DFT results

With HSE06 hybrid DFT, we obtain for Ba2Mn2PO3F7 in P21/c a calculated E_g^dir of 5.34 eV.